According to AM05, Rb2LiCrI6 (rubidium lithium chromium iodide) in P-3m1 (-2.25% isotropic strain within the (0001) plane) has a net magnetic moment of 0.3 μB per atom.
According to HSE03, HfSe3 (hafnium selenide) in Cmcm (-0.5% isotropic strain within the (010) plane) has a calculated band gap of 0.7 eV. In experiments on unstrained HfSe3 (ZrSe3 type, P21/m), the optical gap is 1.02 eV (diffuse reflectance spectroscopy).
At the r²SCAN+SOC level, ZrNbInC (zirconium niobium indium carbide) in P-3m1 shows a formation energy of -0.7 eV per atom.
According to DFT-HSE06, Pb3HgTe4 (lead mercury telluride) in P1 has a calculated band gap of 1.0 eV.